First-principles data

Compound & Symmetry & System & Method & Remark & Result \\
\hline
hafnium metal & P6$_{3}$/mmc & in tension along [10-10], other stresses relaxed & DFT-r2SCAN & past the first instability in r2SCAN & volume change (at 22.5% tensile strain) 6.6 %; volume change (at 25% tensile strain) 7.0 %; volume change (at 27.5% tensile strain) 7.2 % \\
Si_C near the SiO$_{2}$/4H-SiC polar-face interfaces (model 3) & - & 5.8 Å into the 4H-SiC from interface 2, the C face, (000-1), of 4H-SiC against SiO2, at a site bonded to 4 Si & DFT-r2SCAN & one site in one model; the same calculation in HSE06 missed its lab check & effective correlation energy U (charge +1) 0.40 eV \\
Ru(0001) with a quarter monolayer of atomic oxygen adsorbed at hcp hollows in a (2×2) arrangement & - & Br atom (bonded to Ti) of intact adsorbed TiBr4, coverage 0.99 per nm² & RPBE ΔSCF on r²SCAN+rVV10 geometries & its lab check passed, but had no case like this; partly dissociated, with a bond stretched by over 18%; at best metastable, as a reacted form is lower; a bond of the surface opens & core-level Br 3d5/2 binding energy (from the Fermi level, calibrated to one measured line) 68.40 eV \\
single Y atom on Te-deficient freestanding monolayer 1H-MoTe$_{2}$, one Te atom removed from the top surface & - & - & HSE06+rVV10 on r²SCAN+rVV10 geometries & the same calculation in r2SCAN+rVV10 missed its lab check & binding energy (at its deepest site, against the free atom, positive if bound) 6.31 eV; energy relative to an adatom on the pristine sheet (at its deepest site) -4.30 eV \\
diamond (carbon) & - & Al$_{\mathrm{C}}$-C$_{\mathrm{i}}$, charge 0, spin 1/2, about C1 symmetry, nucleus: C with 4 C at 1.50 to 1.56 Å, 2.18 Å from the atom with the most spin & DD-PBE0 on HSE06 geometries & - & isotropic ¹³C hyperfine coupling a 45.3 MHz; axial ¹³C hyperfine coupling b (A∥ = a + 2b) 4.12 MHz; net spin on the atom (in its Voronoi cell) 0.035 electrons \\
α-aluminum(III) oxide & R$\bar{3}$c & Y$_{\mathrm{Al}}$-Zn$_{\mathrm{Al}}$, in its lowest form at each charge & DFT-HSE06 & the supercell may bias an open shell's anisotropy; its two charges lie on unlike sites or axes; not checked against measurements & transition level above the valence band top at a hydrostatic volume change of -1.5% (0/-1) 1.311 eV; transition level above the valence band top at a hydrostatic volume change of +1.5% (0/-1) 1.232 eV; transition level above the valence band top at -2% biaxial strain in the (001) plane (0/-1) 1.247 eV; transition level above the valence band top at +2% biaxial strain in the (001) plane (0/-1) 1.106 eV; transition level above the valence band top at -1% strain under uniaxial stress along [100] in the most favourable orientation (0/-1) 1.272 eV; transition level above the valence band top at +1% strain under uniaxial stress along [100] in the most favourable orientation (0/-1) 1.255 eV \\
amorphous oxide of Ga and Zn in the atomic ratio 2:1 & - & O atom (bonded to 1 Ga and 3 Zn; 3.91 Å from the defect) at interstitial H (charge +1; as a hydroxyl; nearest metals Zn at 2.3 Å, Ga at 2.4 Å, Zn at 2.5 Å, Ga at 2.7 Å and Ga at 3.2 Å) & DFT-r2SCAN & not checked against measurements; a learned potential made the glass; includes a lasting rearrangement of the glass; without the cell's charged background, about 0.2 eV higher per unit of positive charge; with the core hole its sign may differ & initial-state O 1s binding-energy shift (relative to its element's mean in the defect-free film) 0.89 eV; initial-state O 1s binding-energy shift (relative to the same atom without the defect) 0.16 eV \\
hydroxyl-covered m-ZrO$_{2}$($\bar{1}$11) bearing 4.5 bridging OH/nm² & - & ordered monolayer of the silanetriol C12H28O3Si (O-H* + R-Si(OH)3 → O-Si(OH)2R* + H2O, R = dodecyl), 2.25 molecules per nm², 1 per cell & rev-vdW-DF2 & not checked against measurements; the silanes aren't cross-linked; protons moved, so the layer isn't quite the equation's product; includes a rearrangement of the surface & reaction energy per molecule (from the uncoated surface and the gas, negative if favourable) -2.32 eV; reaction energy per area (from the uncoated surface and the gas, negative if favourable) -5.2 eV/nm² \\
initially bare Nb(110), after adsorbing 3.3 F per nm² & - & 0.92 nm² cell & r²SCAN+rVV10 & this method missed its lab check on level shifts & work function 4.47 eV; change in work function from the unmodified surface -0.22 eV \\
the transition state in the aqueous cleavage of the Si-O bond of Si(CH=CH2)(CH3)2-OSiH3 (a cluster model of a silylated oxide or low-k film) by water & - & 3 further explicit waters, in pure water, direct path with no adduct; at this point: Si-O forms, Si-O breaks and 4 H transfers & B3LYP-D4/C-PCM & - & Si-O distance (bond to the leaving group) 2.045 Å; magnitude of the imaginary frequency 251 cm-1; Si-O distance (forming bond) 1.830 Å; angle between the forming bond and the bond to the leaving group 169 degrees \\
a single Pb adatom on bare AlN(10-10) & - & - & transition-state theory on HSE06//r²SCAN+rVV10 with r²SCAN+rVV10's prefactor & the same calculation in r2SCAN+rVV10 missed its lab check on barriers; assumes that the spin changes freely along the path & rate per path of hopping in the easiest direction (25 °C) 2.5e+08 s⁻¹; rate per path of hopping in the easiest direction (100 °C) 1.5e+09 s⁻¹; rate per path of hopping in the easiest direction (250 °C) 1.2e+10 s⁻¹; rate per path of hopping in the easiest direction (400 °C) 3.7e+10 s⁻¹ \\
gallium mononitride & - & Al$_{\mathrm{Ga}}$-Be$_{\mathrm{Ga}}$, charge 0, spin 1/2, about Cs symmetry, nucleus: Al with 4 N at 1.88 to 1.90 Å, part of the defect, 1.89 Å from the atom with the most spin & PBEsol on HSE06 geometries & - & quadrupole coupling eQVzz/h of ²⁷Al 3.93 MHz; net spin on the atom (in its Voronoi cell) 0.001 electrons \\
β-Si$_{3}$N$_{4}$(0001) surface with 6.0 NH$_{2}$/nm² and 6.0 NH/nm² & - & reaction N-H* + Ta(OEt)5 → N-Ta(OEt)4* + EtOH (first ligand exchange), 1.50 nm² cell & HSE06-D3(BJ)//r²SCAN+rVV10 & - & theoretical gap of the thin slab with its surface states (before the step) 4.14 eV; highest occupied level of the slab (before the step, relative to vacuum) -4.87 eV; lowest unoccupied level of the slab (before the step, relative to vacuum) -0.73 eV; theoretical gap of the thin slab with its surface states (at the transition state) 4.00 eV; theoretical gap of the thin slab with its surface states (after the step, with any gaseous product gone) 4.18 eV; highest occupied level of the slab (after the step, with any gaseous product gone, relative to vacuum) -4.95 eV \\
a 4-atom In cluster on bare Si(100), with buckled dimers (p(2×2)) & - & lowest flat-lying form & r²SCAN+rVV10 & the flat form isn't level & shortest In-In distance within the cluster 2.91 Å; shortest distance to a surface Si atom 2.66 Å; net Bader charge on the cluster 1.15 e; net Hirshfeld spin moment on the cluster 0.0 μB; adhesion energy against the free cluster frozen in this shape (positive if bound) 7.78 eV \\
extra Be atom in fluorosilicate glass (SiOF) with 7% F & - & charge 0, mean over cells' lowest sites & DFT-r2SCAN & not checked against measurements; the glass is a bond-switching model & solution energy (against bulk Be) 0.63 eV; solution energy (against a free Be atom) -3.17 eV \\
gas-phase dissociation MnCp(NH2) → MnCp + NH2 & - & - & CCSD(T)//ωB97X-D3(BJ) & not checked against measurements & bond dissociation energy at 0 K 3.30 eV \\
cubic yttrium sesquioxide & - & F$_{\mathrm{O}}$-F$_{\mathrm{O}}$, charge -1, spin 1/2, about C1 symmetry, nucleus: Y with 6 O at 2.25 to 2.37 Å, 3.67 Å from the atom with the most spin & DD-PBE0 on HSE06 geometries & hardly checked against measurements for such a metal; the orbital term is left out, and may be large; the isotropic part lacks core polarization & isotropic ⁸⁹Y hyperfine coupling a -19.6 MHz; axial ⁸⁹Y hyperfine coupling b (A∥ = a + 2b) -2.94 MHz \\
amorphous 1:2:1 indium-gallium-zinc oxide & - & O atom (bonded to 1 In, 1 Ga and 1 Zn at 1.81 to 2.11 Å) (the higher in coupling of 2 such), defect-free, quenched sample 7 & HSE06 on r²SCAN geometries & such values missed their lab check; a learned potential made the glass & quadrupole coupling C_Q of ¹⁷O 5.41 MHz \\
gaseous Ag(dmae) & - & name: (2-dimethylaminoethoxo)silver & r²SCAN-D4//ωB97X-D3(BJ) & not checked against measurements; the ion is at best metastable & adiabatic ionization energy 7.12 eV \\
Ta/Ir(111) (single adatom, 3% biaxial tensile strain) & - & - & r²SCAN+rVV10 & not checked against measurements & hopping diffusion barrier in the easiest direction 0.593 eV \\
4H-SiC(0001)/Al$_{2}$O$_{3}$ interface structure & - & O atom (bonded to 4 Al at 1.87 to 2.20 Å; 4.7 Å from the defect's centre; 4.0 Å into the amorphous Al2O3 from the interface at the C face (000-1) of 4H-SiC) at an O vacancy (charge +2; 1.8 Å into the amorphous Al2O3 from the interface at the C face (000-1) of 4H-SiC) in a stack & HSE06 ΔSCF & atoms' shifts narrowly missed their lab check; one small model of the interface; includes a wider rearrangement of the stack; atoms move off their sites & core-level O 1s binding-energy shift (relative to the mean line inside the amorphous Al2O3 without the defect) 1.75 eV \\
an N vacancy near the interface of Si3N4 on the polar faces of Al0.25Ga0.75N & - & 1.5 Å into the amorphous Si3N4 from interface 1, the metal face, (0001), of Al0.25Ga0.75N against Si3N4, total charge +1, reaction: the N vacancy + H2 → 2 H on its cations & HISS & one path at one site in one model; the bonds that change differ from those named; not checked against measurements & forward barrier 0.74 eV; reverse barrier 1.09 eV; reaction energy (final less initial state) -0.34 eV \\
non-crystalline HfO$_{2}$ with 6.7 surface OH per nm² & - & reaction O-H* + O-HfCl3* → (O)2HfCl2* + HCl (later ligand exchange; following O-H* + HfCl4 → O-HfCl3* + HCl; the grafted Hf is bonded to one O and one OH of the surface), 1.19 nm² cell & HSE06-D3(BJ)//r²SCAN+rVV10 & r2SCAN+rVV10 missed its lab check on barriers; a higher saddle may lie on the way; may be largely strain; one patch of a glass that a learned potential made & activation barrier 0.97 eV; reverse barrier (from the adsorbed products) 0.25 eV; overall barrier (largest rise from any state to a later one, desorption included) 1.20 eV \\
breaking of the Sn-O bond in a cluster model of SnO$_{2}$, Sn(OH)$_{3}$-OSn(OH)$_{3}$, on reaction with H$_{3}$PO$_{4}$ in the aqueous phase & - & no further explicit waters, etchant at 1 mol/L, a path on which the metal first binds the new group & PBE0-D3(BJ)/SMD//B3LYP-D4 & this method missed its lab check; in ωB97M-V/SMD it lies below a neighboring minimum, so is no barrier from that side; includes the metal's uptake of water; the metal may hold too few waters; forms with a further bridge, which can be much lower, were left out & Gibbs energy of the fourth transition state relative to the separated reactants (Sn-O breaks, 25 °C) -17.4 kJ/mol \\